Computed values

[DFT-PBEsol] tetragonal Ni5GeP (112) surface (#123), spin polarisation off: surface energy = 1.76 J m-2
[DFT-r2SCAN] Ba2CuScO4 (P4/mmm), (101) surface: surface energy = 0.89 J m-2
[DFT-r2SCAN] triclinic HfZr4C4 (1-31) surface (#2): surface energy = 1.88 J m-2
[DFT-r2SCAN] Mg3Rh2Al (Fd-3m), (331) surface: surface energy = 1.45 J m-2
[r2SCAN+rVV10] tetragonal In2BiP (001) surface (#122): surface energy = 0.69 J m-2
[DFT-r2SCAN] PrHfPd6 (P4/mmm), (110) surface: surface energy = 1.72 J m-2
[DFT-r2SCAN] tetragonal LiY2Si2 (110) surface (#127): surface energy = 1.25 J m-2
[r2SCAN+rVV10] hexagonal Cs6K7 (0001) surface (#194): surface energy = 0.11 J m-2
[DFT-r2SCAN] AlB2-type CrB2 (10-11) surface: surface energy = 2.14 J m-2
[r2SCAN+rVV10] orthorhombic AgZnGaTe3 (010) surface (#20): surface energy = 0.46 J m-2
[DFT-r2SCAN] Ca3TeO6 (P21/c), (011) surface: surface energy = 1.26 J m-2
[DFT-r2SCAN] tetragonal CeRh2Au (212) surface (#123) (remark: perhaps lowered by a distortion): surface energy = 1.46 J m-2